DFT results

[DD-r2SCAN] diamond cubic Si (Fd-3m), Pt on Si's site, net spin 1 μB at charge +1 and 0 μB at charge 0 (remark: the spin is unsure; such values missed their lab check): vertical photoluminescence energy for electron capture at charge +1 = 0.62 eV, vertical photoionization energy for electron emission from charge state 0 = 0.93 eV, vertical transition energy for radiative hole capture, initial charge state 0 = 0.22 eV, E_opt (vertical), hole photoionization to the valence band from charge +1 = 0.53 eV
[HSE06 hybrid DFT] monoclinic HfO2 (P21/c), La on Hf's site next to interstitial H, net spin 1 μB at charge +1 and 0 μB at charge 0, in a metastable form at charge 0 (remark: such energies were too low in their lab check): vertical photoluminescence energy for electron capture at charge +1 = 3.60 eV
[DD-r2SCAN] beta-Si3N4 (P63/m), Ta_{Si} center, total magnetic moment 1 μB for q = 0 and 0 μB for q = -1 (remark: the spin is unsure; a lower electronic state was found; such values missed their lab check): vertical photoluminescence energy for electron capture at charge 0 = 0.94 eV, vertical photoionization energy for electron emission from charge state -1 = 3.25 eV, vertical transition energy for radiative hole capture, initial charge state -1 = 3.71 eV, E_opt (vertical), hole photoionization to the valence band from charge 0 = 6.01 eV
[HISS] monoclinic Ga2O3, Ga_{i} center, total magnetic moment 1 μB for q = +2 and 0 μB for q = +1 (remark: one charge is never the lowest (negative U); the host also self-traps holes; such values missed their lab check): vertical transition energy for radiative hole capture, initial charge state +1 = 2.74 eV
[HSE06 hybrid DFT] wurtzite AlN (P63mc), V_{Al}–Y_{Al} complex, spin magnetic moments of 2 and 3 μB in charge states +1 and 0, respectively, metastable in charge state 0 (remark: the same atoms are lower as another defect; a lower electronic state was found; such energies were too low in their lab check): vertical photoluminescence energy for electron capture at charge +1 = 1.10 eV, vertical photoionization energy for electron emission from charge state 0 = 3.48 eV, vertical transition energy for radiative hole capture, initial charge state 0 = 2.11 eV, E_opt (vertical), hole photoionization to the valence band from charge +1 = 4.49 eV
[DD-r2SCAN] 4H-SiC, Mn_{Si} center, at a hexagonal (h) Si lattice site, total spin moment 2 μB in the +1 charge state and 3 μB in the 0 charge state (remark: such values missed their lab check): vertical photoluminescence energy for electron capture at charge +1 = 1.92 eV, vertical photoionization energy for electron emission from charge state 0 = 2.67 eV, vertical transition energy for radiative hole capture, initial charge state 0 = 0.83 eV, E_opt (vertical), hole photoionization to the valence band from charge +1 = 1.58 eV
[HSE06 hybrid DFT] HfZrO4 (Pc), vacancy of O, on the O site with 2 Hf + 2 Zr neighbours at a mean 2.19 Å, net spin 0 μB at charge 0 and 1 μB at charge -1, in a metastable form at charge 0 (remark: the host also self-traps holes; such energies were too low in their lab check): vertical transition energy for radiative hole capture, initial charge state -1 = 4.24 eV
[HSE06 hybrid DFT] hexagonal La2O3 (P-3m1), V_{O} center, 6-fold La-coordinated O site, mean distance 2.73 Å, total magnetic moment 0 μB for q = 0 and 1 μB for q = -1 (remark: one charge is never the lowest (negative U); the host also self-traps holes; such energies were too low in their lab check): vertical transition energy for radiative hole capture, initial charge state -1 = 4.06 eV
[r2SCAN meta-GGA] alpha-quartz SiO2 (P3221), Si_{i} center, total magnetic moment 1 μB for q = +3 and 0 μB for q = +2 (remark: one charge is never the lowest (negative U); an unsure charge correction; such energies were too low in their lab check): vertical photoluminescence energy for electron capture at charge +3 = 4.07 eV, E_opt (vertical), hole photoionization to the valence band from charge +3 = 2.54 eV
[HISS] bixbyite In2O3 (Ia-3), vanadium (V, which isn't a vacancy) on In's site, on the In site with 6 O neighbours at a mean 2.19 Å, net spin 0 μB at charge +2 and 1 μB at charge +1 (remark: the host also self-traps holes; such values missed their lab check): vertical transition energy for radiative hole capture, initial charge state +1 = 0.41 eV, E_opt (vertical), hole photoionization to the valence band from charge +2 = 2.93 eV
[HISS] diamond-cubic Ge, H_{i}–V_{Ge} complex, total magnetic moment 0 μB for q = -1 and 1 μB for q = -2 (remark: the spin is unsure; such values missed their lab check): vertical photoluminescence energy for electron capture at charge -1 = 0.42 eV, vertical photoionization energy for electron emission from charge state -2 = 0.61 eV, vertical transition energy for radiative hole capture, initial charge state -2 = 0.45 eV, E_opt (vertical), hole photoionization to the valence band from charge -1 = 0.64 eV
[r2SCAN meta-GGA] cubic Y2O3 (Ia-3), vacancy of O, net spin 0 μB at charge +2 and 1 μB at charge +1 (remark: the host also self-traps holes; such energies were too low in their lab check): vertical transition energy for radiative hole capture, initial charge state +1 = 1.30 eV, E_opt (vertical), hole photoionization to the valence band from charge +2 = 3.24 eV
[r2SCAN meta-GGA] alpha-GaN, Au_{Ga} center, total magnetic moment 1 μB for q = -1 and 0 μB for q = -2 (remark: such energies were too low in their lab check): vertical photoluminescence energy for electron capture at charge -1 = 0.13 eV, vertical photoionization energy for electron emission from charge state -2 = 0.98 eV, vertical transition energy for radiative hole capture, initial charge state -2 = 1.38 eV, E_opt (vertical), hole photoionization to the valence band from charge -1 = 2.24 eV
[r2SCAN meta-GGA] corundum (Al2O3), Se_{O} center, total magnetic moment 0 μB for q = +6 and 1 μB for q = +5 (remark: it has rearranged away from the named sites; an unsure charge correction; one charge would lose its carrier to a band; such energies were too low in their lab check): vertical photoluminescence energy for electron capture at charge +6 = 6.27 eV, E_opt (vertical), hole photoionization to the valence band from charge +6 = 0.88 eV
[DD-r2SCAN] hafnon (HfSiO4), V_{Hf} center, total magnetic moment 0 μB for q = -2 and 1 μB for q = -3 (remark: a lower electronic state was found; one charge is never the lowest (negative U); such values missed their lab check): vertical photoluminescence energy for electron capture at charge -2 = 0.62 eV, E_opt (vertical), hole photoionization to the valence band from charge -2 = 7.96 eV
[DD-r2SCAN] zinc-blende SiGe, Y_{Si} center, alloy with ordered site occupancy, spin-only moment 1 μ_B at charge state 0, 0 μ_B at charge state -1 (remark: such values missed their lab check): vertical photoluminescence energy for electron capture at charge 0 = 0.56 eV, vertical photoionization energy for electron emission from charge state -1 = 0.88 eV, vertical transition energy for radiative hole capture, initial charge state -1 = 0.22 eV, E_opt (vertical), hole photoionization to the valence band from charge 0 = 0.54 eV
[r2SCAN meta-GGA] monoclinic ZrO2 (P21/c), Co on Zr's site, net spin 4 μB at charge -1 and 3 μB at charge -2 (remark: such energies were too low in their lab check): vertical photoluminescence energy for electron capture at charge -1 = 1.57 eV, vertical photoionization energy for electron emission from charge state -2 = 3.20 eV